{"formula": "CaMn2P2", "sg": "P-3m1", "case": "ε = +1.5% along [0001], all other strain components zero", "xc": "DFT (PBEsol)", "remark": "without LO-TO splitting", "ω_max(Γ) [cm-1]": 401}
{"formula": "Y2Ru2Zn", "sg": "Immm", "xc": "HSE06 hybrid DFT", "remark": "without LO-TO splitting", "ω_max(Γ) [cm-1]": 209}